Relaxed structures from a DFT study of these cases:
- an O vacancy with added Cl near the interface of monoclinic HfO2(001) on amorphous SiO2
- an O vacancy near the interface of monoclinic HfO2(001) on amorphous SiO2

They can include metastable forms and reference structures, such as a clean host or a free molecule. Learned potentials proposed many of the starting structures, and made any amorphous part.

A periodic cell (ClHf50O177Si39, charge +1), relaxed in r2SCAN:
267
Lattice="11.4649 0 0 0.1224 11.5557 0 0 0 26.6217" pbc="T T T"
O 0.536 4.082 0.042
O 10.493 1.842 0.094
O 2.889 8.645 0.085
O 7.947 8.848 0.106
O 3.453 11.323 0.085
O 1.186 6.732 0.206
O 6.155 4.163 0.294
O 2.787 2.299 0.509
O 9.655 5.298 0.527
O 0.597 9.314 0.507
O 7.455 0.265 0.615
O 5.476 7.017 0.744
Hf 5.684 11.409 0.676
Hf 3.565 6.785 0.936
Hf 10.006 9.021 0.966
Hf 0.786 2.238 1.206
Hf 7.766 4.498 1.226
Hf 9.131 0.79 1.389
Hf 4.732 3.195 1.373
Hf 2.419 10.103 1.539
Hf 0.145 5.585 1.571
O 3.625 4.907 1.75
Hf 6.84 7.995 1.666
O 1.2 0.317 1.768
O 8.319 2.696 1.806
O 5.874 9.736 1.89
O 10.647 7.359 1.997
O 5.487 1.457 2.363
O 10.145 10.698 2.401
O 0.929 3.778 2.535
O 7.764 6.173 2.452
O 3.308 8.361 2.564
O 10.827 1.754 2.733
O 8.63 8.677 2.717
O 6.311 4.032 2.817
O 1.688 6.279 2.821
O 3.874 10.975 2.771
O 3.56 2.861 3.228
O 10.34 5.12 3.225
O 8.151 0.563 3.277
O 1.266 9.743 3.271
O 5.905 7.586 3.49
Hf 0.232 0.01 3.64
Hf 7.161 2.303 3.673
Hf 2.641 4.628 3.684
Hf 9.515 6.977 3.695
Hf 4.859 9.358 3.736
Hf 3.996 1.062 4.016
Hf 10.879 3.361 4.137
Hf 1.797 7.938 4.116
Hf 8.692 10.311 4.085
Hf 6.339 5.696 4.156
O 1.958 0.8 4.4
O 8.876 3.034 4.509
O 4.342 5.396 4.476
O 6.68 10.033 4.461
O 11.25 7.569 4.557
O 5.888 1.32 5.038
O 10.572 10.555 5.046
O 1.33 3.64 5.096
O 8.24 5.935 5.103
O 3.675 8.25 5.158
O 11.17 1.475 5.332
O 4.397 10.729 5.346
O 6.623 3.789 5.383
O 2.086 6.084 5.415
O 8.972 8.396 5.366
O 3.62 2.055 5.904
O 10.521 4.401 5.943
O 1.394 8.98 5.92
O 8.308 11.323 5.924
O 5.981 6.605 6.05
Hf 1.617 1.751 6.266
Hf 8.507 4.067 6.33
Hf 10.881 8.637 6.319
Hf 6.309 10.975 6.283
Hf 3.954 6.361 6.368
Hf 9.934 0.429 6.699
Hf 5.344 2.755 6.707
Hf 3.144 9.652 6.731
Hf 0.798 5.064 6.767
Hf 7.723 7.362 6.761
O 2.167 11.45 7.025
O 4.398 4.539 7.142
O 6.76 9.148 7.112
O 9.022 2.259 7.16
O 11.348 6.868 7.223
O 10.913 10.291 7.642
O 6.254 1.059 7.672
O 1.681 3.365 7.709
O 8.595 5.677 7.746
O 4.047 7.963 7.772
O 0.131 1.305 7.943
O 4.816 10.532 7.932
O 7.048 3.638 7.987
O 2.477 5.924 8.042
O 9.384 8.214 8.022
O 8.859 0.088 8.53
O 4.314 2.437 8.545
O 2.05 9.304 8.514
O 11.15 4.698 8.596
O 6.695 7.061 8.678
Hf 1.143 11.129 8.836
Hf 7.95 1.883 8.904
Hf 5.707 8.831 8.942
Hf 3.344 4.21 8.968
Hf 10.274 6.533 9.027
Hf 4.757 0.602 9.278
Hf 9.411 9.831 9.333
Hf 0.183 2.9 9.365
Hf 7.095 5.229 9.386
Hf 2.551 7.554 9.441
O 2.761 0.256 9.644
O 7.446 9.557 9.752
O 9.656 2.421 9.947
O 5.12 4.909 9.856
O 0.58 7.073 9.904
O 11.32 10.092 10.182
O 6.647 0.841 10.286
O 2.031 3.177 10.299
O 8.967 5.419 10.351
O 4.477 7.741 10.402
O 0.513 0.974 10.528
O 7.335 3.325 10.525
O 5.19 10.236 10.525
O 2.869 5.595 10.65
O 9.738 7.901 10.722
O 4.362 1.633 11.064
O 2.16 8.798 11.132
O 11.255 3.95 11.219
O 9.041 11.011 11.17
Hf 2.372 1.183 11.503
Hf 9.206 3.787 11.502
O 6.753 6.13 11.539
Hf 4.746 5.91 11.646
Hf 7.117 10.498 11.618
Hf 0.177 8.142 11.707
Hf 6.156 2.215 11.789
Hf 10.886 11.348 11.759
Hf 3.911 9.427 11.906
Hf 1.58 4.58 12.029
O 3.12 11.125 12.325
Hf 8.435 7.063 12.406
O 7.59 8.806 12.391
O 5.02 3.851 12.499
O 1.511 6.813 12.601
O 11.074 9.717 12.713
O 2.551 2.858 12.822
O 7.338 0.752 12.953
O 4.044 7.671 13.028
O 0.791 0.516 13.091
O 7.59 3.168 13.057
O 9.359 4.969 13.093
O 5.551 10.55 13.089
O 10.529 7.054 13.192
O 3.323 5.342 13.307
Cl 10.089 1.942 13.436
O 4.825 1.606 13.613
Si 3.991 3.102 13.551
Si 2.761 6.836 13.633
O 0.479 4.726 13.656
Si 8.061 1.88 13.887
Si 10.616 5.568 13.957
Si 5.055 0.051 14.257
O 1.66 9.732 14.268
O 8.082 6.946 14.367
Si 0.895 11.194 14.447
O 10.841 10.971 15.028
O 3.781 3.428 15.076
O 2.329 7.342 15.112
O 3.947 10.986 15.051
O 6.127 0.263 15.441
O 7.992 1.903 15.484
O 10.424 5.378 15.553
Si 1.649 8.746 15.575
O 8.991 9.107 15.567
O 1.556 0.367 15.68
Si 8.227 7.674 15.784
O 0.097 8.632 15.995
Si 10.382 9.763 16.029
Si 2.94 11.099 16.299
Si 6.711 1.411 16.409
O 6.76 7.887 16.402
Si 4.397 3.576 16.548
O 5.76 2.697 16.622
O 4.633 5.154 16.742
O 2.487 9.579 16.7
O 9.011 6.881 16.987
Si 10.246 5.846 17.096
O 3.459 0.356 17.52
O 10.241 10.367 17.506
O 3.285 3.014 17.566
O 0.129 6.58 17.604
O 4.548 7.706 17.631
O 7.093 0.786 17.834
Si 6.052 8.318 17.773
Si 4.162 6.156 17.929
O 6.232 9.911 17.872
O 10.004 4.674 18.227
O 2.592 6.009 18.157
Si 3.006 1.658 18.393
O 1.444 1.518 18.733
Si 1.179 6.381 18.811
Si 6.954 11.033 18.787
Si 10.014 10.555 19.089
O 4.992 5.649 19.218
O 6.642 7.698 19.163
O 8.409 10.602 19.367
O 10.628 0.355 19.545
O 3.963 1.707 19.675
Si 10.701 4.373 19.697
O 0.638 5.185 19.749
O 1.338 7.733 19.656
Si 0.318 1.42 19.9
O 10.717 9.341 19.902
O 11.016 2.825 19.969
Si 6.142 6.431 20.037
O 5.884 11.298 19.963
O 7.389 5.463 20.316
Si 0.7 8.925 20.511
O 1.764 10.16 20.48
Si 4.776 0.777 20.715
O 9.791 4.85 20.946
O 1.107 1.012 21.276
O 5.814 1.721 21.5
O 5.454 6.826 21.461
O 3.618 0.031 21.6
Si 8.321 5.013 21.559
Si 2.143 11.257 21.632
O 5.213 4.202 21.973
O 7.738 3.591 22.139
O 0.519 8.479 22.061
Si 6.235 3.005 22.362
Si 5.027 5.708 22.553
O 8.292 6.185 22.702
O 3.536 5.837 23.097
O 1.684 10.603 23.063
Si 0.723 9.316 23.427
O 5.99 5.836 23.849
O 6.057 2.478 23.893
Si 7.386 6.6 23.998
O 10.752 9.781 23.98
O 10.136 0.69 24.32
O 7.117 8.166 24.257
O 11.239 2.981 24.402
O 1.704 4.687 24.353
O 8.264 10.429 24.504
O 3.531 1.43 24.58
Si 3.216 5.178 24.55
O 1.331 8.379 24.594
O 10.701 5.497 24.749
Si 9.796 10.766 24.806
Si 4.807 2.432 24.893
O 4.135 3.89 24.931
Si 0.329 4.357 25.052
Si 11.094 1.609 25.194
O 8.134 6.022 25.325
Si 7.269 9.415 25.293
O 1.128 1.072 25.671
O 3.457 6.224 25.702
O 5.933 10.191 25.723
Si 9.684 6.211 25.775
Si 2.764 1.094 25.97
O 10.142 7.719 26.007
Si 1.388 8.213 26.191
O 5.218 1.829 26.364
O 9.97 10.775 26.427

A periodic cell (ClHf50O177Si39, charge -1), relaxed in r2SCAN:
267
Lattice="11.4649 0 0 0.1224 11.5557 0 0 0 26.6217" pbc="T T T"
O 10.504 1.845 0.123
O 0.538 4.09 0.069
O 2.898 8.645 0.116
O 7.951 8.823 0.111
O 3.468 11.331 0.086
O 1.179 6.742 0.209
O 6.214 4.166 0.303
O 2.81 2.309 0.518
O 9.656 5.322 0.513
O 0.608 9.331 0.535
O 7.473 0.243 0.672
Hf 5.696 11.407 0.721
O 5.464 7.01 0.812
Hf 3.548 6.786 1.011
Hf 10.015 9.03 0.995
Hf 0.805 2.252 1.234
Hf 7.805 4.497 1.266
Hf 9.152 0.794 1.436
Hf 4.782 3.199 1.387
Hf 0.165 5.601 1.598
Hf 2.448 10.12 1.568
Hf 6.856 7.984 1.698
O 1.226 0.332 1.772
O 8.348 2.693 1.822
O 3.658 4.886 1.75
O 5.902 9.729 1.901
O 10.657 7.365 2
O 5.529 1.463 2.371
O 10.174 10.703 2.415
O 0.963 3.794 2.548
O 7.8 6.176 2.481
O 3.346 8.385 2.589
O 10.855 1.775 2.744
O 8.652 8.692 2.732
O 6.34 4.037 2.83
O 1.759 6.303 2.786
O 3.927 10.997 2.76
O 3.616 2.874 3.243
O 8.216 0.592 3.346
O 10.393 5.149 3.257
O 1.306 9.768 3.284
O 5.962 7.61 3.536
Hf 0.261 0.032 3.663
Hf 7.203 2.329 3.723
Hf 2.686 4.636 3.698
Hf 9.541 6.998 3.733
Hf 4.901 9.377 3.768
Hf 4.044 1.075 4.049
Hf 1.84 7.959 4.144
Hf 8.716 10.312 4.132
Hf 10.916 3.376 4.177
Hf 6.383 5.699 4.2
O 1.999 0.825 4.387
O 8.912 3.11 4.49
O 4.38 5.43 4.464
O 11.289 7.596 4.545
O 6.707 10.082 4.462
O 10.611 10.58 5.05
O 5.947 1.328 5.067
O 1.38 3.671 5.089
O 8.293 5.947 5.135
O 3.721 8.274 5.174
O 11.204 1.491 5.31
O 4.428 10.756 5.35
O 6.66 3.802 5.393
O 2.13 6.122 5.396
O 9.007 8.408 5.372
O 3.673 2.059 5.915
O 1.433 9.002 5.919
O 10.576 4.354 6.028
O 8.354 11.219 6.019
O 6.025 6.585 6.077
Hf 1.661 1.78 6.265
Hf 10.911 8.672 6.336
Hf 6.337 10.982 6.339
Hf 8.538 4.059 6.392
Hf 3.997 6.385 6.391
Hf 9.97 0.459 6.723
Hf 5.408 2.758 6.761
Hf 0.852 5.141 6.787
Hf 7.767 7.36 6.813
Hf 3.181 9.68 6.758
O 8.907 2.174 7.033
O 2.206 11.478 7.012
O 4.421 4.541 7.114
O 6.742 9.118 7.084
O 11.377 6.92 7.207
O 10.959 10.296 7.644
O 6.3 1.049 7.717
O 1.726 3.401 7.681
O 8.664 5.67 7.783
O 4.08 7.988 7.778
O 0.172 1.357 7.865
O 4.844 10.547 7.946
O 7.066 3.656 8.006
O 2.533 5.975 8.021
O 9.408 8.226 8.035
O 2.081 9.343 8.512
O 4.354 2.452 8.562
O 9.078 0.194 8.672
O 11.409 4.905 8.68
O 6.743 7.066 8.699
Hf 1.16 11.169 8.832
Hf 8.042 1.911 8.995
Hf 3.399 4.244 8.969
Hf 5.728 8.829 8.962
Hf 10.32 6.588 9.096
Hf 4.805 0.623 9.337
Hf 0.246 2.99 9.282
O 9.675 3.018 9.439
Hf 7.193 5.229 9.449
Hf 9.46 9.83 9.388
Hf 2.563 7.599 9.48
O 2.785 0.266 9.662
O 7.455 9.622 9.672
O 5.153 4.932 9.84
O 0.593 7.249 9.96
O 11.349 10.238 10.212
O 6.692 0.814 10.326
O 2.129 3.214 10.281
O 0.516 1.125 10.369
O 9.025 5.559 10.423
O 4.496 7.749 10.417
O 5.201 10.234 10.536
O 7.372 3.365 10.568
O 2.879 5.637 10.608
O 9.802 8.04 10.757
O 4.43 1.615 11.116
O 2.201 8.907 11.127
O 11.34 3.811 11.245
O 9.051 10.801 11.216
Hf 2.37 1.204 11.496
Hf 9.319 3.591 11.532
O 6.762 6.088 11.511
Hf 10.605 0.256 11.589
Hf 4.777 5.912 11.621
Hf 7.147 10.45 11.631
Hf 0.223 8.377 11.779
Hf 6.302 2.176 11.851
Hf 1.631 4.588 11.996
Hf 3.943 9.476 11.952
Hf 8.487 6.988 12.307
O 7.486 8.676 12.275
O 3.14 11.173 12.369
O 5.096 3.825 12.518
O 1.529 6.886 12.518
O 11.119 10.096 12.736
O 2.596 2.865 12.81
O 0.716 0.587 12.885
O 9.437 5.012 13.018
O 4.056 7.701 13.043
O 7.421 0.693 13.101
O 7.696 3.135 13.12
O 5.597 10.539 13.098
O 3.338 5.363 13.223
O 10.555 7.167 13.201
Si 4.049 3.062 13.527
O 0.538 4.822 13.618
Si 2.758 6.846 13.571
O 4.856 1.576 13.663
Si 10.654 5.638 13.902
Si 8.158 1.863 13.996
O 1.538 9.439 14.034
Si 0.607 10.898 14.017
Cl 10.196 2.091 14.062
Si 5.036 0.009 14.268
O 8.016 6.882 14.285
O 3.906 10.838 14.937
O 3.81 3.469 15.036
O 10.712 10.798 15.012
O 2.296 7.207 15.087
O 1.383 0.137 15.235
Si 1.543 8.604 15.448
O 5.998 0.201 15.548
O 10.481 5.45 15.513
O 7.825 1.927 15.575
Si 8.086 7.545 15.729
O 8.884 8.965 15.658
O 11.469 8.454 15.899
Si 10.312 9.611 16.012
Si 2.727 11.024 16.012
O 6.61 7.814 16.333
Si 6.585 1.377 16.469
O 2.334 9.519 16.53
Si 4.284 3.549 16.558
O 5.598 2.626 16.761
O 4.54 5.115 16.823
O 8.772 6.654 16.933
Si 10.123 5.786 17.049
O 3.156 0.356 17.236
O 3.085 3 17.493
O 10.254 10.172 17.525
O 4.401 7.696 17.592
O 11.317 6.64 17.742
Si 5.921 8.274 17.702
O 6.127 9.862 17.846
O 7.01 0.739 17.888
Si 3.98 6.163 17.92
O 2.391 6.032 18.041
O 9.954 4.525 18.107
Si 2.822 1.583 18.224
O 1.284 1.476 18.674
Si 1.017 6.343 18.809
Si 6.879 10.951 18.776
O 6.501 7.649 19.1
Si 9.944 10.429 19.073
O 4.715 5.721 19.297
O 8.334 10.469 19.32
O 10.514 0.259 19.522
O 3.856 1.508 19.453
Si 10.595 4.279 19.605
O 0.549 5.065 19.684
O 1.25 7.626 19.744
Si 0.187 1.346 19.855
O 10.863 2.739 19.963
Si 5.972 6.432 20.018
O 10.633 9.263 19.973
O 5.846 11.217 19.996
O 7.202 5.422 20.247
O 1.69 10.089 20.476
Si 4.675 0.733 20.602
Si 0.626 8.854 20.555
O 9.646 4.833 20.796
O 1.003 0.955 21.222
O 5.633 1.795 21.344
O 3.53 0.031 21.54
Si 8.195 4.994 21.451
O 5.4 6.863 21.484
Si 2.065 11.225 21.59
O 7.632 3.568 22.044
O 5.124 4.243 21.996
O 0.481 8.442 22.116
Si 6.122 3 22.282
Si 4.989 5.75 22.588
O 8.222 6.174 22.592
O 1.645 10.601 23.045
O 3.516 5.892 23.171
Si 0.703 9.315 23.454
O 5.999 2.405 23.794
O 5.991 5.867 23.854
Si 7.403 6.616 23.943
O 10.735 9.787 24.001
O 7.143 8.183 24.233
O 10.139 0.699 24.345
O 11.217 2.996 24.435
O 1.75 4.612 24.396
O 8.26 10.446 24.53
O 3.518 1.443 24.59
Si 3.238 5.171 24.608
O 1.343 8.411 24.624
O 10.771 5.534 24.758
Si 9.792 10.778 24.836
Si 4.817 2.416 24.881
O 4.202 3.9 24.928
Si 0.349 4.357 25.081
Si 11.095 1.618 25.225
O 8.201 6.033 25.227
Si 7.274 9.41 25.309
O 1.135 1.085 25.679
O 5.942 10.188 25.746
O 3.457 6.199 25.773
Si 9.718 6.237 25.762
Si 2.769 1.103 25.989
O 10.161 7.747 26.008
Si 1.395 8.23 26.222
O 5.256 1.83 26.348
O 9.976 10.782 26.448

A periodic cell (ClHf50O177Si39, charge +1), relaxed in r2SCAN:
267
Lattice="11.4649 0 0 0.1224 11.5557 0 0 0 26.6217" pbc="T T T"
O 0.529 4.075 0.016
O 10.477 1.833 0.059
O 2.888 8.643 0.061
O 7.941 8.863 0.11
O 3.442 11.315 0.071
O 1.206 6.713 0.216
O 6.097 4.162 0.269
O 2.764 2.29 0.483
O 9.644 5.271 0.545
O 0.587 9.289 0.491
O 7.445 0.269 0.583
Hf 5.671 11.415 0.641
O 5.495 7.012 0.706
Hf 3.583 6.782 0.876
Hf 9.992 9.015 0.952
Hf 0.762 2.233 1.181
Hf 7.716 4.508 1.194
Hf 4.686 3.191 1.344
Hf 9.113 0.797 1.363
Hf 2.397 10.095 1.52
Hf 0.125 5.577 1.56
O 1.174 0.311 1.748
O 3.587 4.92 1.726
Hf 6.825 8.006 1.661
O 8.283 2.704 1.773
O 5.836 9.739 1.863
O 10.627 7.356 1.99
O 5.451 1.457 2.329
O 7.738 6.171 2.441
O 10.115 10.698 2.376
O 0.897 3.77 2.514
O 3.275 8.348 2.54
O 10.797 1.753 2.711
O 8.609 8.675 2.723
O 6.277 4.038 2.794
O 1.629 6.268 2.844
O 3.833 10.969 2.76
O 3.518 2.861 3.196
O 10.322 5.127 3.23
O 8.124 0.568 3.251
O 1.233 9.74 3.251
O 5.87 7.586 3.47
Hf 0.202 0.005 3.618
Hf 7.13 2.308 3.643
Hf 2.606 4.63 3.668
Hf 9.493 6.976 3.692
Hf 4.82 9.357 3.714
Hf 3.957 1.064 3.986
Hf 10.845 3.361 4.118
Hf 6.312 5.698 4.139
Hf 1.758 7.938 4.099
Hf 8.659 10.321 4.07
O 1.918 0.8 4.386
O 6.644 10.042 4.433
O 8.84 3.039 4.488
O 4.31 5.396 4.461
O 11.211 7.584 4.558
O 5.844 1.33 4.998
O 10.535 10.572 5.031
O 1.293 3.649 5.078
O 8.209 5.944 5.095
O 3.631 8.26 5.137
O 11.136 1.492 5.323
O 4.356 10.739 5.321
O 6.588 3.796 5.364
O 2.049 6.087 5.414
O 8.944 8.403 5.395
O 3.574 2.066 5.869
O 10.484 4.392 5.937
O 1.347 8.985 5.909
O 8.266 11.336 5.904
O 5.952 6.605 6.035
Hf 1.579 1.756 6.252
Hf 8.471 4.078 6.315
Hf 3.921 6.359 6.342
Hf 10.846 8.63 6.333
Hf 6.264 10.979 6.258
Hf 9.887 0.462 6.669
Hf 5.294 2.763 6.669
Hf 3.095 9.673 6.705
Hf 0.755 5.066 6.753
Hf 7.689 7.356 6.769
O 2.105 11.459 7.019
O 4.357 4.548 7.134
O 6.705 9.138 7.072
O 8.974 2.287 7.151
O 11.268 6.844 7.206
O 6.196 1.08 7.62
O 10.843 10.315 7.64
O 1.623 3.364 7.695
O 3.999 7.97 7.739
O 8.554 5.666 7.751
O 4.768 10.542 7.899
O 0.075 1.303 7.953
O 6.976 3.65 7.982
O 2.441 5.918 8.024
O 9.352 8.207 8.112
O 8.798 0.145 8.487
O 4.241 2.445 8.498
O 2.006 9.317 8.486
O 11.108 4.688 8.624
O 6.638 7.048 8.674
Hf 1.085 11.122 8.847
Hf 7.865 1.929 8.907
Hf 5.652 8.827 8.904
Hf 3.282 4.204 8.953
Hf 10.226 6.503 9.056
Hf 4.702 0.627 9.242
Hf 9.34 9.947 9.282
Hf 0.121 2.873 9.366
Hf 7.002 5.202 9.39
Hf 2.553 7.557 9.383
O 2.688 0.283 9.619
O 7.397 9.565 9.651
O 0.559 7.128 9.8
O 5.024 4.903 9.877
O 9.589 2.442 9.961
O 6.579 0.888 10.196
O 11.249 10.036 10.217
O 1.961 3.173 10.286
O 8.858 5.4 10.36
O 4.456 7.733 10.373
O 5.123 10.25 10.474
O 0.414 0.919 10.568
O 7.273 3.351 10.55
O 2.753 5.623 10.667
O 4.289 1.652 11.022
O 9.81 7.649 10.972
O 2.155 8.799 11.055
O 8.965 10.998 11.111
O 11.203 3.885 11.268
Hf 2.308 1.181 11.491
Hf 9.164 3.78 11.507
Hf 6.997 10.457 11.537
O 6.653 6.09 11.62
Hf 0.264 8.264 11.552
Hf 4.625 5.91 11.679
Hf 6.066 2.199 11.831
Hf 3.917 9.452 11.934
Hf 10.788 11.295 11.88
Hf 1.518 4.535 12.039
O 7.526 8.743 12.269
O 2.995 11.107 12.303
Hf 8.336 7.008 12.357
O 4.979 3.879 12.606
O 6.593 0.534 12.768
O 2.504 2.855 12.783
O 1.209 6.927 12.766
O 11.003 9.621 12.78
O 3.886 7.626 12.929
O 7.871 2.821 12.973
O 9.559 5.166 13.046
O 5.442 10.217 13.111
O 0.618 0.571 13.174
O 3.142 5.378 13.258
O 4.687 1.612 13.609
Si 3.914 3.061 13.594
Si 2.603 6.868 13.637
O 0.594 4.623 13.793
Cl 9.053 0.219 13.947
O 10.132 2.888 14.026
Si 5.405 0.086 14.055
Si 10.542 4.483 14.21
Si 8.682 2.224 14.259
O 8.487 7.13 14.333
O 1.747 9.786 14.287
Si 1.087 11.301 14.528
O 3.615 3.479 15.083
O 2.442 7.406 15.147
O 4.422 11.031 15.113
O 6.46 0.533 15.251
O 2.009 0.544 15.471
O 11.258 11.031 15.469
Si 1.856 8.846 15.633
O 8.078 2.407 15.729
O 9.319 9.177 15.723
O 10.299 4.795 15.76
Si 8.582 7.726 15.82
Si 3.303 11.222 16.211
O 0.386 8.635 16.259
Si 10.69 9.777 16.32
Si 6.756 1.638 16.374
Si 4.273 3.651 16.537
O 7.109 7.848 16.458
O 5.653 2.804 16.568
O 2.758 9.734 16.646
O 4.461 5.242 16.691
O 9.396 6.846 16.929
Si 10.41 5.615 17.153
O 0.45 6.153 17.413
O 3.643 0.485 17.517
O 3.227 3.105 17.633
O 4.791 7.758 17.553
Si 6.295 8.352 17.749
O 7.048 0.936 17.794
O 6.44 9.953 17.777
O 10.418 10.28 17.804
Si 4.301 6.26 17.936
Si 3.049 1.701 18.415
O 10.073 4.698 18.466
O 2.805 6.313 18.495
O 1.495 1.44 18.747
Si 6.971 11.158 18.716
Si 1.242 6.438 18.8
O 5.287 5.652 19.065
O 6.807 7.775 19.196
Si 10.011 10.716 19.292
O 0.928 7.902 19.391
O 8.402 10.831 19.405
O 10.604 0.559 19.627
O 3.947 1.781 19.744
O 5.827 11.324 19.839
Si 10.853 4.451 19.896
O 0.728 5.361 19.89
Si 0.425 1.464 19.971
Si 6.312 6.462 20.012
O 11.312 2.942 20.141
O 10.607 9.605 20.306
O 7.566 5.529 20.369
Si 0.62 8.975 20.537
O 1.793 10.112 20.481
Si 4.793 0.784 20.693
O 9.917 4.837 21.156
O 1.195 0.967 21.323
O 5.494 6.787 21.39
O 5.881 1.678 21.483
Si 2.21 11.193 21.636
O 3.804 11.534 21.588
Si 8.406 5.015 21.651
O 5.24 4.171 21.906
O 0.618 8.378 22.05
O 7.762 3.592 22.163
Si 6.26 2.984 22.336
Si 5.043 5.677 22.481
O 8.332 6.17 22.807
O 3.545 5.808 23.021
O 1.752 10.523 23.063
Si 0.767 9.249 23.406
O 5.975 5.8 23.806
O 6.035 2.478 23.87
O 10.795 9.752 23.939
Si 7.354 6.567 24.049
O 10.144 0.661 24.285
O 1.666 4.758 24.32
O 7.077 8.13 24.297
O 11.266 2.96 24.373
Si 3.202 5.188 24.487
O 8.293 10.371 24.466
O 3.509 1.409 24.552
O 1.329 8.308 24.59
O 10.635 5.451 24.747
Si 9.824 10.726 24.765
Si 4.776 2.427 24.856
O 4.081 3.874 24.88
Si 0.312 4.352 25.027
Si 11.091 1.589 25.162
Si 7.272 9.409 25.284
O 8.07 5.987 25.405
O 3.476 6.232 25.64
O 1.115 1.042 25.656
O 5.941 10.206 25.69
Si 9.646 6.177 25.79
Si 2.748 1.078 25.947
O 10.112 7.686 26.005
Si 1.388 8.189 26.186
O 5.188 1.828 26.332
O 9.98 10.75 26.39
